O at the Σ19 (116)[1-10] symmetric tilt grain boundary in bcc Mo, most stable site, one solute atom per 0.61 nm² by r2SCAN -> shortest O-Mo distance from the solute 2.00 Å, Bader charge of the O solute -1.22 e, Voronoi volume of the O solute 13.0 Å³